Compound	Symmetry	Theory	Result
Fe₃Zn	Cmmm	r²SCAN	average partial charge on iron by Bader partitioning 0.03 e; average partial charge on zinc by Bader partitioning -0.10 e
InCm₂SbO₇	Imma	r²SCAN	average partial charge on indium by Bader partitioning 1.99 e; ⟨q_Bader⟩(Cm) 2.16 e; average partial charge on antimony by Bader partitioning 3.06 e; average partial charge on oxygen by Bader partitioning -1.34 e